AgNp2I8 (space group C2/m) by r2SCAN+rVV10 -> minimum silver–iodine bond distance d_min 2.86 angstrom, minimum neptunium–iodine bond distance d_min 3.13 angstrom
Sc3CoGa5 (space group P-62m) by r²SCAN -> principal EFG component Vzz at the Sc site -1.46 ×10²¹ V/m², ηQ(Sc) 0.77, absolute value of the nuclear quadrupole coupling constant of scandium 7.74 MHz, highest Sc NQR frequency 1.55 MHz, principal EFG component Vzz at the Co site 1.23 ×10²¹ V/m², ηQ(Co) 0.00
K2Ce2TiS6 (space group C2/m) by r2SCAN+rVV10 -> calculated E_gap 0.00 eV
Ba3RhO5 (space group P4/mbm) by r²SCAN -> net spin moment 0.33 μ_B/atom
KCdP (space group P4/nmm) by r2SCAN+rVV10 -> enthalpy of formation -0.48 eV atom⁻¹
YPd3Zn9 (space group C2/m) by r²SCAN -> maximum ρλ over the transport axes 18.0 ×10⁻¹⁶ Ω m²
Na3Bi2PuTe6 (space group C2/m) by r2SCAN+rVV10 shifted to the HSE06 gap -> refractive index at 589 nm normal to the ab plane 3.10, refractive index along the b axis at 589 nm 3.46, n (E ∥ a, λ = 589 nm) 3.46
SrPt2InSn (space group P21/m) by r²SCAN -> unscreened plasma frequency 4.18 eV, √⟨v_F²⟩ 5.76 ×10⁵ m/s, ρλ 17.1 ×10⁻¹⁶ Ω m², minimum unscreened plasma frequency 3.36 eV, max. plasma freq. 5.00 eV, figure of merit ρλ along the optimal transport axis 12.1 ×10⁻¹⁶ Ω m²
La6CoCl10 (space group P-1) by r2SCAN+rVV10 -> energy separation to the next valence band of the same spin 0.17 eV
C3H8CuN2O4 (space group P21/c) by HSE06 -> calculated lowest direct bandgap 4.05 eV
ordered Ba0.5Sr0.5HF3 (space group C2/c) by r²SCAN -> electron effective mass 0.52 mₑ
MgNi2O4 (space group C2/m) by r2SCAN+U -> elastic constant C11 298 GPa, elastic constant C12 139 GPa, elastic constant C13 110 GPa, elastic constant C22 278 GPa, elastic constant C23 121 GPa, elastic constant C33 314 GPa
Pd4AuSn (space group C2/m) by r²SCAN -> Fermi-level DOS including spin-orbit effects 0.43 per eV per atom
TlLa2FeO6 (space group P21/c) by r2SCAN+U -> calculated E_gap 1.82 eV
C25H25BrO5 (space group P1) by r2SCAN+SOC -> r²SCAN energy gap with spin-orbit interaction 3.37 eV
Cs3IrBr7 (space group P4/mbm) by r2SCAN+rVV10 -> Cs 5p PDOS per atom integrated over occupied states 6.0, cesium 5p band centre (filled states only, valence band top at zero) -6.92 eV, Ir 5d PDOS per atom integrated over occupied states 7.3, iridium 5d band centre (filled states only, valence band top at zero) -2.78 eV, Br 4p PDOS per atom integrated over occupied states 5.5, bromine 4p band centre (filled states only, valence band top at zero) -1.68 eV